Simulation summary

## cesium manganese chloride [R$\bar{3}$m, rhombohedral], [1$\bar{1}$00] axis strained uniaxially by +3%
PBE results
remark: not the ground state
net magnetic moment: 1.00 μB per atom

## KOSeTi [Pmm2, orthorhombic], biaxial ε$_{∥}$ = +0.75%, (100) plane
PBEsol results
net magnetic moment: 0.25 μB per atom